r2SCAN+rVV10 gives a surface Si atom (bonded to 4 Ni and Si, and to Cl of the adsorbate; 0.1 Å above the adsorbate-free surface's top heavy atom) beside reacted ClF3 (split into Cl (on Si) and 3 × F (on Si)) on pristine NiSi(010) in the Pnma setting with b as the smallest lattice parameter (adsorbate coverage of 0.89 per nm²) (remark: the thin slab distorts; the surface is metastable, as it has a lower form; other products may be lower) a shortest Si–Ni bond length of 2.26 Å, a d_max(Si–Ni) of 2.43 Å, an internuclear distance of the silicon-silicon bond of 2.48 Å and a d(Si–Cl_ads) of 2.06 Å.